First-principles data

| compound | space group | system | method | result |
|---|---|---|---|---|
| Dy2RePt3Si4 | P-4m2 | - | MACE-MPA-0 (machine-learned potential) | VRH shear modulus G 57.47 GPa; Young's modulus E in the Hill approximation 154.1 GPa; C11 236.2 GPa; C12 111.5 GPa; C13 134.8 GPa; C33 220.3 GPa |
| TiMo4Al | C2/m | - | PET-OMat-S (machine-learned potential) | VRH shear modulus G 72.07 GPa; Young's modulus E in the Hill approximation 191.3 GPa; Hill-averaged Poisson ratio 0.328; polycrystalline longitudinal elastic wave velocity v$_{l}$ 5.902 km/s; shear sound speed (polycrystalline) 2.988 km/s; θ$_{D}$ from the mean sound velocity 398.1 K |
| NaCrSe$_{2}$ | P-3m1, no. 164 | - | DFT (PBEsol) | VRH shear modulus G 30.78 GPa; Young's modulus E in the Hill approximation 77.38 GPa; C11 106.3 GPa; C12 34.89 GPa; C13 28.80 GPa; C33 83.94 GPa |
| SrCaSn2O6 | Pmn21 | - | SevenNet-0 (machine-learned potential) | VRH shear modulus G 72.36 GPa; Young's modulus E in the Hill approximation 185.9 GPa; Hill-averaged Poisson ratio 0.285; polycrystalline longitudinal elastic wave velocity v$_{l}$ 6.474 km/s; shear sound speed (polycrystalline) 3.551 km/s; θ$_{D}$ from the mean sound velocity 496.9 K |
| Mn$_{2}$Nb$_{5}$ | I4/mmm, no. 139 | - | SevenNet-0 (machine-learned potential) | VRH shear modulus G 24.71 GPa; Young's modulus E in the Hill approximation 70.96 GPa; C11 213.1 GPa; C12 179.9 GPa; C13 172.1 GPa; C33 191.1 GPa |
| CaIn$_{2}$GeO$_{6}$ | R3, no. 146 | ordered R3 structure with 60% unlike-atom pairs | MACE-MPA-0 (machine-learned potential) | VRH shear modulus G 55.03 GPa; Young's modulus E in the Hill approximation 138.7 GPa; highest phonon frequency at q = 0 for the cell used in the calculation 638.0 cm^-1; E − E(R-3 order, 40% unlike pairs) 40.22 meV/atom; Hill-averaged Poisson ratio 0.260; polycrystalline longitudinal elastic wave velocity v$_{l}$ 5.564 km/s |
| PdCu | Pmmn, no. 59 | lattice fixed to that of PdAg | MACE-MPA-0 (machine-learned potential) | VRH shear modulus G 21.30 GPa; Young's modulus E in the Hill approximation 55.32 GPa; Hill-averaged Poisson ratio 0.299; polycrystalline longitudinal elastic wave velocity v$_{l}$ 2.955 km/s; shear sound speed (polycrystalline) 1.583 km/s; θ$_{D}$ from the mean sound velocity 206.3 K |
| Pb2SnSTe2 | I4/mmm | - | SevenNet-0 (machine-learned potential) | VRH shear modulus G 17.34 GPa; Young's modulus E in the Hill approximation 44.76 GPa; C11 56.24 GPa; C12 34.95 GPa; C13 13.93 GPa; C33 82.21 GPa |
| RaMgBiH | P3m1, no. 156 | - | PET-MAD-S 1.6 (machine-learned potential) | VRH shear modulus G 14.83 GPa; Young's modulus E in the Hill approximation 38.95 GPa; C11 61.44 GPa; C12 24.86 GPa; C13 25.05 GPa; C33 43.58 GPa |
| V$_{6}$C$_{3}$O | R3, no. 146 | - | GFN1-xTB (tight binding) | VRH shear modulus G 66.82 GPa; Young's modulus E in the Hill approximation 175.7 GPa; C11 249.2 GPa; C12 97.38 GPa; C13 129.8 GPa; C33 210.9 GPa |
| Ba$_{2}$Cu$_{2}$Te$_{2}$Se | C2/m, no. 12 | - | PET-OMat-S (machine-learned potential) | VRH shear modulus G 7.52 GPa; Young's modulus E in the Hill approximation 20.92 GPa; Hill-averaged Poisson ratio 0.391; polycrystalline longitudinal elastic wave velocity v$_{l}$ 2.849 km/s; shear sound speed (polycrystalline) 1.205 km/s; θ$_{D}$ from the mean sound velocity 125.5 K |
| Sc2PdAl4Ge2 | I4/mmm | - | PET-OMat-S (machine-learned potential) | VRH shear modulus G 39.82 GPa; Young's modulus E in the Hill approximation 104.0 GPa; C11 136.1 GPa; C12 52.04 GPa; C13 66.16 GPa; C33 172.5 GPa |
| CsCdCl$_{2}$Br | P4/mmm, no. 123 | - | BLYP | VRH shear modulus G 11.22 GPa; Young's modulus E in the Hill approximation 29.10 GPa; C11 42.76 GPa; C12 16.65 GPa; C13 13.63 GPa |
| Mn$_{2}$GeSe$_{4}$ | I-42m, no. 121 | - | MACE-MPA-0 (machine-learned potential) | VRH shear modulus G 10.45 GPa; Young's modulus E in the Hill approximation 27.07 GPa; Hill-averaged Poisson ratio 0.295; polycrystalline longitudinal elastic wave velocity v$_{l}$ 2.828 km/s; shear sound speed (polycrystalline) 1.526 km/s; θ$_{D}$ from the mean sound velocity 170.4 K |
| Ti$_{3}$In$_{5}$ | Cmmm, no. 65 | - | MACE-MPA-0 (machine-learned potential) | VRH shear modulus G 34.26 GPa; Young's modulus E in the Hill approximation 89.73 GPa; Hill-averaged Poisson ratio 0.310; polycrystalline longitudinal elastic wave velocity v$_{l}$ 4.107 km/s; shear sound speed (polycrystalline) 2.157 km/s; θ$_{D}$ from the mean sound velocity 263.6 K |
| In$_{4}$BiTe$_{3}$ | I4/mmm, no. 139 | - | PET-MAD-S 1.6 (machine-learned potential) | VRH shear modulus G 20.39 GPa; Young's modulus E in the Hill approximation 53.39 GPa; C11 85.79 GPa; C12 24.75 GPa; C13 26.77 GPa; C33 92.60 GPa |
| Mg4RuCu3 | P4/mmm | - | PET-OMat-S (machine-learned potential) | VRH shear modulus G 29.23 GPa; Young's modulus E in the Hill approximation 77.50 GPa; C11 84.61 GPa; C12 72.27 GPa; C13 64.00 GPa; C33 97.63 GPa |
| Fe$_{5}$CoNi$_{6}$ | Cmmm, no. 65 | - | EAM (force field) | VRH shear modulus G 56.55 GPa; Young's modulus E in the Hill approximation 150.2 GPa; Hill-averaged Poisson ratio 0.328; polycrystalline longitudinal elastic wave velocity v$_{l}$ 5.103 km/s; shear sound speed (polycrystalline) 2.581 km/s; θ$_{D}$ from the mean sound velocity 384.4 K |
| W4AlGeC2 | P-6m2 | - | PET-OMat-S (machine-learned potential) | VRH shear modulus G 75.75 GPa; Young's modulus E in the Hill approximation 202.4 GPa; C11 297.5 GPa; C12 124.2 GPa; C13 182.7 GPa; C33 286.8 GPa |
| Mg$_{2}$CdZnTe$_{4}$ | Pm, no. 6 | - | SevenNet-l3i5 (machine-learned potential) | VRH shear modulus G 13.22 GPa; Young's modulus E in the Hill approximation 35.25 GPa; Hill-averaged Poisson ratio 0.334; polycrystalline longitudinal elastic wave velocity v$_{l}$ 3.417 km/s; shear sound speed (polycrystalline) 1.707 km/s; θ$_{D}$ from the mean sound velocity 176.5 K |
| Rb$_{3}$CsAg$_{2}$Bi$_{2}$ | Pm, no. 6 | - | PET-OMat-S (machine-learned potential) | VRH shear modulus G 5.64 GPa; Young's modulus E in the Hill approximation 14.60 GPa; Hill-averaged Poisson ratio 0.295; polycrystalline longitudinal elastic wave velocity v$_{l}$ 1.981 km/s; shear sound speed (polycrystalline) 1.069 km/s; θ$_{D}$ from the mean sound velocity 101.4 K |
| MgZnSnAl$_{2}$ | I4mm, no. 107 | - | PET-OMAD-S (machine-learned potential) | VRH shear modulus G 9.63 GPa; Young's modulus E in the Hill approximation 27.31 GPa; C11 77.85 GPa; C12 31.55 GPa; C13 50.40 GPa; C33 83.43 GPa |
| LaMnTiGe$_{2}$ | I-4m2, no. 119 | - | MACE-MPA-0 (machine-learned potential) | VRH shear modulus G 48.37 GPa; Young's modulus E in the Hill approximation 121.9 GPa; C11 132.9 GPa; C12 53.42 GPa; C13 64.58 GPa; C33 132.6 GPa |
| Co$_{7}$Ni$_{2}$ | P-31m, no. 162 | - | MEAM (force field) | VRH shear modulus G 88.04 GPa; Young's modulus E in the Hill approximation 231.3 GPa; C11 336.6 GPa; C12 148.3 GPa; C13 137.9 GPa; C33 337.6 GPa |